With PBE0-D3(BJ)//ωB97X-D3(BJ), we obtain for the reactant complex of the gas-phase reaction Mo(cyclo[CH2CHCHCHCHCHCH])(CO)2 + HOSiH2OSiH2OH → MoH(cyclo[CH2CHCHCHCHCHCH])(OSiH2OSiH2OH)(CO)2 (singlet; second reactant: a molecular model of a pair of neighbouring silanols; surface modeled: silica) (remark: not checked against measurements) a relative enthalpy ΔH at 298 K (isolated reactants taken as zero) of -121.4 kJ mol⁻¹. With PBE0-D3(BJ)//ωB97X-D3(BJ), we obtain for the pre-reactive complex for gas-phase ligand exchange between AlH(CH$_{3}$)$_{2}$ and SiH$_{2}$Cl$_{2}$ to form Al(CH$_{3}$)$_{2}$Cl and SiH$_{3}$Cl (singlet) (remark: not checked against measurements) a relative enthalpy ΔH at 298 K (isolated reactants taken as zero) of -36.4 kJ mol⁻¹. With r²SCAN-D4//ωB97X-D3(BJ), we obtain for the reactant complex of the gas-phase abstraction RuOF4 + H → RuOF3 + HF (doublet) (remark: not checked against measurements) a relative enthalpy ΔH at 298 K (isolated reactants taken as zero) of 0.3 kJ mol⁻¹. Calculations on the product complex of the gas-phase reaction Ti(N(CH3)2)4 + C6H5OH → Ti(OC6H5)(N(CH3)2)3 + HN(CH3)2 (singlet; second reactant: a molecular model of a phenolic hydroxyl; surface modeled: an oxidised carbon mask, or a resist) with PBE0-D3(BJ)//ωB97X-D3(BJ) (remark: not checked against measurements) yield a relative enthalpy ΔH at 298 K (isolated reactants taken as zero) of -111.3 kJ mol⁻¹. With PBE0-D3(BJ)//ωB97X-D3(BJ), we obtain for the product complex of the gas-phase ligand exchange SiHCl3 + Al(CH3)3 → SiHCl2CH3 + Al(CH3)2Cl (singlet) (remark: not checked against measurements) a relative enthalpy ΔH at 298 K (isolated reactants taken as zero) of -132.0 kJ mol⁻¹. With ωB97M-V//ωB97X-D3(BJ), we obtain for the pre-reaction complex of the gas-phase insertion NbCl$_{5}$ + SiCl$_{2}$ → Nb(SiCl$_{3}$)Cl$_{4}$ (singlet) (remark: not checked against measurements) a relative enthalpy ΔH at 298 K (isolated reactants taken as zero) of -45.1 kJ mol⁻¹. Calculations on the pre-reactive complex for the oxidative addition reaction RhCl(PF3) + SiH2Cl2 → RhH(SiHCl2)Cl(PF3) in the gas phase (triplet multiplicity) with r²SCAN-D4//ωB97X-D3(BJ) (remark: not checked against measurements) yield a relative enthalpy ΔH at 298 K (isolated reactants taken as zero) of -51.2 kJ mol⁻¹. Calculations on the reactant complex (RC) for the abstraction ZrF$_{4}$(g) + SiH$_{3}$(g) → ZrF$_{3}$(g) + SiH$_{3}$F(g) (doublet) with r²SCAN-D4//ωB97X-D3(BJ) (remark: not checked against measurements) yield a relative enthalpy ΔH at 298 K (isolated reactants taken as zero) of -16.5 kJ mol⁻¹. Calculations on the product adduct in the gas-phase ligand-exchange reaction of MoCl$_{5}$ with SiH(CH$_{3}$)$_{3}$ to give MoHCl$_{4}$ and SiCl(CH$_{3}$)$_{3}$ (doublet) with PW6B95-D3(BJ)//ωB97X-D3(BJ) (remark: not checked against measurements) yield a relative enthalpy ΔH at 298 K (isolated reactants taken as zero) of -82.0 kJ mol⁻¹. With r²SCAN-D4//ωB97X-D3(BJ), we obtain for the pre-reactive complex for gas-phase ligand exchange between TaF$_{5}$ and SiH$_{2}$Cl$_{2}$ to form TaClF$_{4}$ and SiH$_{2}$ClF (singlet) (remark: not checked against measurements) a relative enthalpy ΔH at 298 K (isolated reactants taken as zero) of -28.4 kJ mol⁻¹. Calculations on the product complex of the gas-phase silylation Ru(Me-amd)2(CO)2 + Si2H6 → Ru(Me-amd)(SiH3)(CO)2 + SiH3N(C(CH3)(NCH3))(CH3) (singlet; Me-amd: N,N'-dimethylacetamidinate) with ωB97M-V//ωB97X-D3(BJ) (remark: not checked against measurements) yield a relative enthalpy ΔH at 298 K (isolated reactants taken as zero) of -117.6 kJ mol⁻¹. With PBE0-D3(BJ)//ωB97X-D3(BJ), we obtain for the product complex of the gas-phase silylation Co(acac)2 + SiH4 → Co(SiH3)(acac) + Hacac (quartet; Hacac: acetylacetone (enol), acac: acetylacetonate) (remark: not checked against measurements) a relative enthalpy ΔH at 298 K (isolated reactants taken as zero) of 79.5 kJ mol⁻¹. Calculations on the reactant complex of the gas-phase abstraction Pt(CH3)2(cod) + H → Pt(CH2)(CH3)(cod) + H2 (doublet; cod: 1,5-cyclooctadiene) with r²SCAN-D4//ωB97X-D3(BJ) (remark: not checked against measurements) yield a relative enthalpy ΔH at 298 K (isolated reactants taken as zero) of -104.9 kJ mol⁻¹. Calculations on the reactant complex of the gas-phase ligand exchange Cu(acac)2 + AlH3 → CuH(acac) + AlH2(acac) (doublet; acac: acetylacetonate) with ωB97M-V//ωB97X-D3(BJ) (remark: not checked against measurements) yield a relative enthalpy ΔH at 298 K (isolated reactants taken as zero) of -108.5 kJ mol⁻¹. Calculations on the reactant complex of the gas-phase reaction CoCp(CO) + Si(OH)(OSiH3)3 → CoH(OSi(OSiH3)3)Cp(CO) (triplet; second reactant: a molecular model of a lone silanol; surface modeled: silica) with PBE0-D3(BJ)//ωB97X-D3(BJ) (remark: not checked against measurements) yield a relative enthalpy ΔH at 298 K (isolated reactants taken as zero) of -42.2 kJ mol⁻¹. With r²SCAN-D4//ωB97X-D3(BJ), we obtain for the product complex of the gas-phase reaction Al(CH3CH(CH3)O)(CH3)2 + Si(NH2)4 → Al(CH3CH(CH3)O)(CH3)(NH2) + Si(CH3)(NH2)3 (singlet; second reactant: a molecular model of an amino group; surface modeled: silicon nitride) (remark: not checked against measurements) a relative enthalpy ΔH at 298 K (isolated reactants taken as zero) of -133.7 kJ mol⁻¹. With PW6B95-D3(BJ)//ωB97X-D3(BJ), we obtain for the product complex of the gas-phase ligand exchange Al(CH3)2Cl + SiH2Cl2 → Al(CH3)Cl2 + SiH2ClCH3 (singlet) (remark: not checked against measurements) a relative enthalpy ΔH at 298 K (isolated reactants taken as zero) of -119.8 kJ mol⁻¹. Calculations on the reactant complex of the gas-phase oxidative addition Ir(C2H4)Cp + CH3OH → IrH(C2H4)(CH3O)Cp (singlet) with r²SCAN-D4//ωB97X-D3(BJ) (remark: not checked against measurements) yield a relative enthalpy ΔH at 298 K (isolated reactants taken as zero) of -69.2 kJ mol⁻¹. Calculations on the product adduct in the gas-phase ligand-exchange reaction of Pt(CH$_{3}$)$_{2}$(CO)$_{2}$ with BH$_{3}$ to give PtH(CH$_{3}$)(CO)$_{2}$ and BH$_{2}$CH$_{3}$ (singlet) with r²SCAN-D4//ωB97X-D3(BJ) (remark: not checked against measurements) yield a relative enthalpy ΔH at 298 K (isolated reactants taken as zero) of -112.4 kJ mol⁻¹. Calculations on the product adduct in the gas-phase ligand-exchange reaction of HfF$_{4}$ with Al(CH$_{3}$)$_{3}$ to give Hf(CH$_{3}$)F$_{3}$ and Al(CH$_{3}$)$_{2}$F (singlet) with r²SCAN-D4//ωB97X-D3(BJ) (remark: not checked against measurements) yield a relative enthalpy ΔH at 298 K (isolated reactants taken as zero) of -139.7 kJ mol⁻¹. With PBE0-D3(BJ)//ωB97X-D3(BJ), we obtain for a reaction intermediate of Ga(CH$_{3}$)$_{3}$ + BH$_{3}$ → GaH(CH$_{3}$)$_{2}$ + BH$_{2}$CH$_{3}$ (ligand exchange, gas phase) (singlet, with both the old and the new bonds) (remark: not checked against measurements) a relative enthalpy ΔH at 298 K (isolated reactants taken as zero) of -127.2 kJ mol⁻¹. Calculations on the pre-reaction complex of the gas-phase ligand exchange HfI$_{4}$ + SiH$_{3}$N(CH$_{3}$)$_{2}$ → Hf(N(CH$_{3}$)$_{2}$)I3 + SiH$_{3}$I (singlet) with PBE0-D3(BJ)//ωB97X-D3(BJ) (remark: not checked against measurements) yield a relative enthalpy ΔH at 298 K (isolated reactants taken as zero) of -56.6 kJ mol⁻¹. With r²SCAN-D4//ωB97X-D3(BJ), we obtain for the encounter complex in the gas-phase addition reaction of MoO$_{2}$F$_{2}$ with H$_{2}$O yielding MoO(OH)$_{2}$F$_{2}$ (singlet) (remark: not checked against measurements) a relative enthalpy ΔH at 298 K (isolated reactants taken as zero) of -49.7 kJ mol⁻¹. With ωB97M-V//ωB97X-D3(BJ), we obtain for an intermediate of the gas-phase oxidative addition Rh(acac) + SiH2Cl2 → Rh(SiH2Cl)(acac)Cl (triplet, with both the old and the new bonds, off the path; acac: acetylacetonate) (remark: not checked against measurements; a ground state's spin is unsure) a relative enthalpy ΔH at 298 K (isolated reactants taken as zero) of -112.7 kJ mol⁻¹.